compound, space group, case, functional, result
Zn2Cd2MgPbSe6, Cm, -, HSE06, calculated band gap 2.14 eV
InCu2Rh, P4/mmm, uniaxially strained by -1.2% along [001], SevenNet-l3i5 (machine-learned potential), lowest optical phonon at the zone centre (negative if imaginary) 103.8 cm⁻¹